[r2SCAN on HSE06 geometries] wurtzite AlN (No. 186), Y–vacancy defect pair (Y_Al–V_Al), charge -1, spin 1, about Cs symmetry, nucleus: N with 3 Al at 1.86 to 1.88 Å, with the most spin, mean of 2 alike: ¹⁴N nuclear quadrupole coupling constant = 4.74 MHz, Voronoi spin population of the atom = 0.728 electrons
[r2SCAN on HSE06 geometries] β-Si3N4 (P63/m), Si on N's site next to Si on N's site, charge +1, spin 1/2, on the N site with 3 Si at a mean 1.73 Å and the N site with 3 Si at a mean 1.73 Å, about C3 symmetry, nucleus: N with 3 Si at 1.72 to 1.74 Å, 3.15 Å from the atom with the most spin, mean of 6 alike (remark: this charge is never the stable one): ¹⁴N nuclear quadrupole coupling constant = -2.02 MHz, Voronoi spin population of the atom = 0.017 electrons
[r2SCAN on HSE06 geometries] α-GaN, Mn–vacancy defect pair (Mn_Ga–V_Ga), charge +1, spin 2, about C1 symmetry, nucleus: N with 3 Ga at 1.93 Å, 5.13 Å from the atom with the most spin (remark: a state with opposed spins is lower; the ground state is unsure): ¹⁴N nuclear quadrupole coupling constant = 3.56 MHz, Voronoi spin population of the atom = 0.767 electrons
[r2SCAN on HSE06 geometries] c-BN, N antisite on the B site (N_B), charge +1, spin 1/2, about C3v symmetry, nucleus: N with 3 B at 1.51 Å, with the most spin: ¹⁴N nuclear quadrupole coupling constant = 1.13 MHz, Voronoi spin population of the atom = 0.547 electrons